Simulation summary

| compound | system | theory | remark | log10 of the relative uptake rate on Cu(111) versus SiOCH at 150 °C |
|---|---|---|---|---|
| adsorbate-free Cu(111) against model SiOCH (methylated a-SiO<sub>2</sub>, 2.8 Si-bound CH<sub>3</sub> and 1.4 OH per square nanometre) | initial uptake of RuO4 after the inhibitor methanethiol (100 Pa; a full layer wherever it stays), p<sub>precursor</sub> = 10 Pa | transition-state theory on optB88-vdW//r²SCAN+rVV10 (no better than guessing on published processes) | r2SCAN+rVV10 missed its lab check on sticking probabilities; first steps on ideal surfaces, not a film's selectivity; one patch of a glass that a learned potential made; the slab may have a lower form; this approach missed its lab check on selectivity | 11.6 |